At the DFT (PBEsol) level, a S substitutional on F in KFeFCl$_{2}$ in #123 (1 out of 6) shows a substitution energy of 3.01 eV.

According to mBEEF, CsRbCd$_{2}$P$_{2}$ in #164 has a calculated maximum gap around the Fermi energy of 0.820 eV and a calculated electronic gap between occupied and empty levels of 0.820 eV.